Calculated properties

At the PBEsol level, diffusion of B along the Σ11 (113)[1$\bar{1}$0] symmetric tilt GB in fcc Cu (remark: the same calculation in r2SCAN missed its lab check) shows an energy of the segregated solute minus that at its most stable site in bulk Cu of -1.23 eV.
At the r²SCAN+rVV10 level, C diffusion along the coincidence interface of Cu(111) with two sheets of 2H-MoS2 (matched at 19:12 surface cells, rotated by 6.6°, MoS2 strained by -0.2% and -0.2%) (remark: the same calculation in r2SCAN missed its lab check; an idealized interface) shows an energy of the segregated solute minus that at its most stable site in bulk Cu of -0.23 eV.
At the PBEsol level, C diffusion along the coincidence interface of Cu(111) with N-terminated wurtzite AlN(000-1) (matched at 13:9 surface cells, rotated by 13.9°, AlN strained by -2.2% and -2.2%) (remark: the same calculation in r2SCAN missed its lab check; an idealized interface; the cell's two interfaces act on each other across the thin layer) shows an energy of the segregated solute minus that at its most stable site in bulk Cu of -0.57 eV.
According to RPBE, interface diffusion of Ge along the Cu(111)‖3C-SiC(111) coincidence interface (Si-terminated 3C-SiC) (matched at 13:9 surface cells, rotated by 13.9°, SiC strained by -1.4% and -1.4%) (remark: the same calculation in r2SCAN missed its lab check; an idealized interface) has an energy of the segregated solute minus that at its most stable site in bulk Cu of -0.39 eV.
According to RPBE, migration of magnesium in the plane of the coincidence interface between Cu(111) and the N-terminated (111) face of TiN (matched at 4:3 surface cells, rotated by 30°, TiN strained by -2.4% and -2.4%) (remark: the same calculation in r2SCAN missed its lab check; an idealized interface) has an energy of the segregated solute minus that at its most stable site in bulk Cu of -1.25 eV.